Relaxed structures from a DFT study of Pd at the coincidence interface of Ru(0001) with O-terminated α-quartz SiO2(0001)

They can include metastable forms and reference structures, such as a clean host or a free molecule. Learned potentials proposed many of the starting structures, and made any amorphous part.

A periodic cell (O48PdRu90Si20), relaxed in r2SCAN with the first 25 atoms held:
159
Lattice="9.4652 2.342 0 -6.7608 7.0261 0 0.3336 -0.0335 25.4261" pbc="T T T"
Si 2.09 1.326 21.896
Si 6.592 3.058 21.914
Si 3.557 6.033 21.892
Si -1.089 5.077 21.99
O 6.552 4.449 22.728
O 3.452 4.636 22.679
O 1.813 2.608 22.83
O -4.709 7.048 22.891
O 6.249 1.89 23.028
O -1.665 6.231 23.013
O 3.222 7.204 22.991
O -0.812 3.856 23.058
Ru -3.401 7.061 24.588
Ru -0.599 7.055 24.646
Ru 7.449 2.318 24.739
Ru -0.624 2.4 24.715
Ru 2.076 2.408 24.726
Ru 4.856 2.367 24.683
Ru -1.95 4.682 24.677
Ru 0.694 4.678 24.705
Ru 3.458 4.68 24.659
Ru 6.185 4.686 24.655
Ru 2.101 7.044 24.679
Ru -5.979 7.071 24.673
Ru 4.692 7.06 24.674
Ru 1.769 0.832 1.288
Ru -2.312 3.178 1.302
Ru 0.408 3.177 1.324
Ru 3.121 3.18 1.302
Ru 5.812 3.202 1.318
Ru 8.528 3.176 1.296
Ru -3.655 5.539 1.264
Ru -0.955 5.541 1.287
Ru 1.757 5.519 1.276
Ru 4.466 5.524 1.279
Ru -2.294 7.858 1.279
Ru 0.405 7.864 1.328
Ru 3.093 7.871 1.311
Ru -0.94 2.403 3.446
Ru 1.776 2.404 3.429
Ru 4.466 2.404 3.428
Ru 7.181 2.413 3.447
Ru -2.302 4.75 3.42
Ru 0.422 4.752 3.423
Ru 5.811 4.755 3.432
Ru -6.345 7.095 3.438
Ru -3.638 7.088 3.429
Ru -0.94 7.091 3.435
Ru 1.766 7.08 3.432
Ru 4.473 7.086 3.425
Ru 3.121 4.748 3.451
Ru 1.781 0.841 5.571
Ru -2.281 3.189 5.566
Ru 0.429 3.189 5.584
Ru 3.133 3.188 5.57
Ru 5.829 3.185 5.594
Ru 8.541 3.184 5.568
Ru -3.634 5.532 5.569
Ru -0.928 5.53 5.568
Ru 1.777 5.526 5.574
Ru 4.48 5.532 5.579
Ru -2.279 7.869 5.566
Ru 0.423 7.869 5.568
Ru 3.129 7.869 5.594
Ru -0.913 2.41 7.707
Ru 1.79 2.4 7.695
Ru 4.497 2.402 7.71
Ru 7.189 2.409 7.711
Ru -2.256 4.749 7.705
Ru 0.426 4.749 7.704
Ru 3.143 4.75 7.73
Ru 5.843 4.743 7.699
Ru -6.311 7.096 7.714
Ru -3.616 7.091 7.717
Ru -0.927 7.096 7.719
Ru 1.779 7.091 7.705
Ru 4.5 7.085 7.71
Ru -2.257 3.172 9.817
Ru 0.454 3.166 9.836
Ru 3.165 3.189 9.831
Ru 8.558 3.194 9.815
Ru -3.595 5.541 9.842
Ru 1.792 5.524 9.823
Ru 4.493 5.51 9.848
Ru 0.42 7.866 9.843
Ru 3.143 7.853 9.813
Ru 1.84 0.832 9.868
Ru 5.841 3.17 9.879
Ru -0.91 5.558 9.86
Ru -2.265 7.862 9.885
Ru 0.467 4.692 11.843
Ru -6.345 7.071 11.813
Ru 4.507 7.149 11.829
Ru -0.893 2.402 11.868
Ru 1.831 2.408 11.888
Ru 4.516 2.435 11.924
Ru 7.3 2.42 11.881
Ru -2.246 4.652 11.865
Ru 5.899 4.8 11.898
Ru 1.738 7.122 11.858
Ru -3.669 6.963 12.042
Ru -0.811 7.064 12.018
Pd 3.162 4.813 12.051
O -2.227 7.813 13.423
O 8.849 2.148 13.549
O -3.031 3.684 13.568
O 3.424 2.968 13.664
O 1.271 4.553 13.662
O -4.585 5.759 13.693
O 0.429 7.014 13.677
O -0.861 2.372 13.822
Si -0.441 1.036 14.612
Si 4.273 1.958 14.61
Si -3.81 4.653 14.62
Si 0.898 5.785 14.648
O 1.066 1.247 15.147
O 5.657 2.617 15.119
O 4.698 6.072 15.534
O 2.137 6.373 15.494
O -2.754 5.382 15.594
O -0.169 5.211 15.697
O 3.515 1.397 15.906
O 8.151 2.952 15.899
Si 6.672 2.573 16.389
Si 3.371 5.98 16.443
Si 1.995 1.254 16.455
Si -1.505 4.985 16.54
O -1.621 3.458 17.05
O 3.179 4.481 17.008
O -0.147 8.113 17.012
O -4.904 6.895 17.238
O 1.639 2.458 17.476
O 6.334 3.664 17.536
O 3.446 6.951 17.724
O -1.477 5.964 17.821
Si 2.344 3.732 18.178
Si 7.179 4.879 18.206
Si -0.791 7.347 18.284
Si -5.526 5.981 18.405
O 4.81 1.219 18.925
O 1.232 4.693 18.858
O 6.101 5.742 19.027
O 2.647 9.002 19.089
O -1.127 2.014 19.205
O 3.323 3.3 19.374
O 0.373 7.085 19.373
O -4.354 5.754 19.498
Si 1.153 5.829 20.018
Si -0.42 0.853 20.082
Si 4.304 2.234 20.059
Si -3.56 4.516 20.168
O 2.62 6.2 20.571
O 0.966 1.35 20.731
O 5.538 3.036 20.701
O -2.115 4.909 20.769
O 3.543 1.386 21.197
O 8.051 2.741 21.274
O 0.344 5.369 21.336
O 5.057 6.299 21.397

A periodic cell (O48PdRu90Si20), relaxed in r2SCAN with the first 25 atoms held:
159
Lattice="9.4652 2.342 0 -6.7608 7.0261 0 0.3336 -0.0335 25.4261" pbc="T T T"
Si 2.09 1.326 21.896
Si 6.592 3.058 21.914
Si 3.557 6.033 21.892
Si -1.089 5.077 21.99
O 6.552 4.449 22.728
O 3.452 4.636 22.679
O 1.813 2.608 22.83
O -4.709 7.048 22.891
O 6.249 1.89 23.028
O -1.665 6.231 23.013
O 3.222 7.204 22.991
O -0.812 3.856 23.058
Ru -3.401 7.061 24.588
Ru -0.599 7.055 24.646
Ru 7.449 2.318 24.739
Ru -0.624 2.4 24.715
Ru 2.076 2.408 24.726
Ru 4.856 2.367 24.683
Ru -1.95 4.682 24.677
Ru 0.694 4.678 24.705
Ru 3.458 4.68 24.659
Ru 6.185 4.686 24.655
Ru 2.101 7.044 24.679
Ru -5.979 7.071 24.673
Ru 4.692 7.06 24.674
Ru 1.759 0.836 1.29
Ru -2.32 3.181 1.299
Ru 0.399 3.177 1.322
Ru 3.114 3.182 1.306
Ru 5.805 3.205 1.317
Ru 8.52 3.179 1.295
Ru -3.664 5.542 1.264
Ru -0.963 5.542 1.287
Ru 1.75 5.521 1.281
Ru 4.459 5.527 1.281
Ru -2.303 7.86 1.278
Ru 0.396 7.865 1.329
Ru 3.085 7.873 1.311
Ru 1.756 2.406 3.43
Ru 4.449 2.408 3.434
Ru 7.163 2.42 3.443
Ru -2.319 4.755 3.417
Ru 0.4 4.757 3.424
Ru 3.101 4.751 3.438
Ru 5.795 4.76 3.431
Ru -6.364 7.103 3.434
Ru -3.657 7.096 3.432
Ru -0.96 7.095 3.436
Ru 1.745 7.086 3.435
Ru 4.457 7.093 3.427
Ru -0.96 2.408 3.46
Ru 1.752 0.85 5.59
Ru -2.314 3.196 5.57
Ru 0.395 3.196 5.577
Ru 3.104 3.196 5.571
Ru 5.798 3.195 5.596
Ru 8.51 3.192 5.572
Ru -3.666 5.541 5.569
Ru -0.959 5.537 5.583
Ru 1.748 5.535 5.573
Ru 4.449 5.541 5.572
Ru -2.311 7.879 5.57
Ru 0.39 7.875 5.568
Ru 3.1 7.877 5.582
Ru 0.404 0.082 7.701
Ru -0.962 2.418 7.717
Ru 1.748 2.413 7.701
Ru 4.456 2.41 7.735
Ru 7.15 2.417 7.701
Ru -2.309 4.76 7.697
Ru 0.386 4.761 7.698
Ru 3.108 4.759 7.721
Ru 5.793 4.752 7.702
Ru -3.657 7.109 7.727
Ru -0.972 7.106 7.721
Ru 1.738 7.106 7.709
Ru 4.452 7.097 7.717
Ru -2.325 3.188 9.815
Ru 0.388 3.186 9.811
Ru 8.503 3.195 9.81
Ru 1.764 5.537 9.82
Ru -3.661 5.564 9.85
Ru 0.364 7.876 9.845
Ru 3.094 7.877 9.811
Ru 1.778 0.854 9.879
Ru 3.118 3.209 9.855
Ru 5.805 3.183 9.891
Ru 4.44 5.531 9.858
Ru -0.971 5.561 9.859
Ru -2.319 7.874 9.899
Ru 0.357 0.037 11.83
Ru 0.442 4.746 11.804
Ru 1.69 7.094 11.838
Ru 7.25 2.414 11.902
Ru 1.744 2.453 11.866
Ru 4.431 2.535 11.949
Ru -2.344 4.687 11.855
Ru 3.038 4.747 11.935
Ru 5.777 4.822 11.906
Ru 4.427 7.169 11.853
Pd -0.942 2.433 12.013
Ru -3.722 6.992 12.044
Ru -0.856 7.069 12
O -2.228 7.975 13.382
O -3.07 3.649 13.537
O 8.845 2.243 13.583
O 1.551 4.535 13.567
O 0.487 6.918 13.642
O -4.559 5.761 13.711
O 3.922 3.32 13.795
O -0.796 2.492 14.045
Si -3.72 4.682 14.616
Si 1.073 5.725 14.596
Si -0.321 1.105 14.667
Si 4.511 2.088 14.65
O 1.254 1.23 15.067
O 5.989 2.483 15.141
O -2.539 5.412 15.44
O 2.305 6.372 15.402
O 0.041 5.114 15.662
O 4.868 6.168 15.661
O 3.669 1.539 15.902
O 8.42 2.943 16.033
Si 2.135 1.325 16.408
Si 6.922 2.561 16.464
Si -1.349 4.993 16.459
Si 3.476 6.057 16.46
O -1.55 3.503 17.038
O 3.281 4.58 17.072
O 0.08 8.134 17.144
O -4.752 6.997 17.26
O 1.698 2.552 17.372
O 6.455 3.693 17.525
O -1.362 6.012 17.711
O 3.443 7.092 17.685
Si -2.238 2.61 18.199
Si 2.388 3.783 18.161
Si -0.727 7.365 18.307
Si -5.482 6.095 18.382
O 1.255 4.722 18.841
O 4.832 1.224 18.895
O 6.107 5.813 18.973
O 2.672 9.123 19.027
O -1.115 2.126 19.259
O 3.318 3.282 19.369
O -4.365 5.803 19.52
O 0.334 7.073 19.485
Si 4.308 2.219 20.047
Si 1.156 5.809 20.043
Si -0.421 0.917 20.078
Si -3.568 4.548 20.154
O 2.622 6.2 20.576
O 0.964 1.379 20.744
O 5.53 3.027 20.705
O -2.12 4.931 20.767
O 3.54 1.369 21.181
O 8.046 2.755 21.25
O 0.364 5.303 21.354
O 5.054 6.293 21.372

A slab (O48PdRu90Si20), relaxed in r2SCAN with the first 25 atoms held:
159
Lattice="9.4652 2.342 0 -6.7608 7.0261 0 0 0 37.14" pbc="T T F"
Si 2.09 1.326 15.209
Si 6.592 3.058 15.228
Si 3.557 6.033 15.206
Si -1.089 5.077 15.303
O 6.552 4.449 16.041
O 3.452 4.636 15.992
O 1.813 2.608 16.143
O -4.709 7.048 16.205
O 6.249 1.89 16.342
O -1.665 6.231 16.326
O 3.222 7.204 16.305
O -0.812 3.856 16.372
Ru -3.401 7.061 17.901
Ru -0.624 2.4 18.028
Ru 2.076 2.408 18.04
Ru 4.856 2.367 17.996
Ru -1.95 4.682 17.99
Ru 0.694 4.678 18.018
Ru 3.458 4.68 17.973
Ru 6.185 4.686 17.969
Ru 2.101 7.044 17.993
Ru -5.979 7.071 17.987
Ru -0.599 7.055 17.959
Ru 4.692 7.06 17.988
Ru 7.449 2.318 18.052
O -1.026 1.625 6.493
O 3.568 2.667 6.6
O -4.177 4.886 6.569
O 0.577 6.061 6.555
O -0.006 7.233 7.497
O -1.489 2.719 7.584
O 3.101 3.803 7.644
O -4.785 6.005 7.56
Si -0.611 1.427 8.044
Si 4.045 2.576 8.145
Si -3.847 4.815 8.149
Si 0.898 6.045 8.14
O 0.888 1.578 8.554
O 5.557 2.835 8.573
O -2.42 5.198 8.747
O 2.341 6.384 8.729
O 8.15 2.682 8.996
O 4.931 6.062 9.12
O 3.422 1.505 9.177
O 0.185 5.008 9.15
Si 6.694 2.538 9.673
Si 1.921 1.337 9.764
Si -1.276 4.867 9.828
Si 3.466 5.97 9.803
O -0.184 8.07 10.272
O -1.437 3.365 10.398
O 3.209 4.478 10.376
O -4.974 6.906 10.44
O 1.648 2.443 10.915
O 6.555 3.589 10.899
O -1.414 5.905 11.066
O 3.395 6.968 11.069
Si 2.36 3.741 11.548
Si -2.201 2.536 11.56
Si -0.808 7.317 11.561
Si -5.544 6.022 11.673
O 1.245 4.705 12.207
O -1.981 8.201 12.214
O 6.136 5.783 12.269
O 2.642 9.065 12.368
O -1.115 2.093 12.666
O 3.36 3.319 12.73
O -4.345 5.784 12.747
O 0.354 7.095 12.666
Si 1.145 5.86 13.339
Si -0.417 0.86 13.432
Si 4.317 2.203 13.367
Si -3.562 4.538 13.432
O 2.6 6.24 13.905
O 0.984 1.334 14.049
O 5.573 2.99 13.99
O -2.129 4.923 14.083
O 3.552 1.375 14.518
O 8.068 2.718 14.623
O 5.039 6.295 14.644
O 0.337 5.393 14.656
Ru -0.609 0.801 20.036
Ru 2.095 0.802 20.026
Ru -1.986 3.145 20.042
Ru 3.448 3.147 20.043
Ru -3.328 5.505 20.005
Ru -0.628 5.507 20.025
Ru 2.084 5.486 20.019
Ru 4.795 5.492 20.02
Ru -1.967 7.826 20.02
Ru 3.419 7.838 20.049
Ru 0.734 3.143 20.06
Ru 6.141 3.169 20.056
Ru 0.732 7.831 20.07
Ru -0.622 2.37 22.181
Ru 2.092 2.371 22.18
Ru 4.783 2.37 22.168
Ru 7.499 2.382 22.187
Ru -1.984 4.719 22.158
Ru 0.74 4.717 22.165
Ru 3.438 4.715 22.172
Ru 6.13 4.723 22.175
Ru 2.083 7.046 22.174
Ru -6.028 7.064 22.176
Ru -3.32 7.058 22.162
Ru -0.624 7.057 22.171
Ru 4.79 7.054 22.166
Ru -0.618 0.813 24.328
Ru 2.088 0.811 24.322
Ru -1.971 3.155 24.318
Ru 0.732 3.154 24.322
Ru 3.436 3.155 24.318
Ru 6.141 3.152 24.322
Ru -3.327 5.498 24.314
Ru -0.622 5.496 24.311
Ru 2.085 5.494 24.328
Ru 4.787 5.498 24.317
Ru -1.973 7.836 24.328
Ru 0.731 7.838 24.317
Ru 3.436 7.836 24.321
Ru -1.973 4.72 26.448
Ru 0.729 4.713 26.45
Ru 6.144 4.717 26.448
Ru -0.619 2.377 26.454
Ru 2.085 2.374 26.46
Ru 4.788 2.377 26.451
Ru 7.493 2.374 26.457
Ru 3.439 4.713 26.455
Ru -6.024 7.058 26.453
Ru -3.327 7.057 26.451
Ru -0.621 7.056 26.452
Ru 2.087 7.057 26.453
Ru 4.786 7.056 26.451
Ru -0.617 0.81 28.59
Ru 2.087 0.825 28.571
Ru 0.743 3.146 28.572
Ru 3.426 3.15 28.57
Ru -1.97 3.164 28.585
Ru 6.144 3.156 28.588
Ru -3.332 5.493 28.587
Ru -0.623 5.499 28.587
Ru 2.082 5.496 28.59
Ru 4.797 5.49 28.584
Ru -1.971 7.841 28.592
Ru 0.733 7.838 28.579
Ru 3.436 7.835 28.588
Ru -0.649 2.374 30.633
Ru 4.819 2.386 30.636
Ru 7.471 2.364 30.634
Ru -1.997 4.741 30.631
Ru 0.708 4.735 30.635
Ru 3.45 4.744 30.634
Ru 6.173 4.726 30.631
Ru -6.035 7.029 30.636
Ru -3.307 7.035 30.633
Ru -0.6 7.045 30.633
Ru 4.781 7.025 30.632
Ru 2.089 7.085 30.634
Pd 2.085 2.375 30.823
